DFT results

Compound & Space group & Functional & n$_{max}$ at 1550 nm \\
\hline
Al$_2$MgSiN$_4$ & Pmn2$_1$, #31 & r²SCAN with the gap of HSE06, with independent particles & 2.00 \\
Al$_3$CuAs$_2$Se$_2$ & P$\bar{4}$m2, #115 & r²SCAN with the gap of HSE06, with independent particles & 2.71 \\
Ga$_3$In$_2$As$_3$S$_3$ & Pmm2, #25 & r²SCAN with the gap of HSE06, with independent particles & 2.84 \\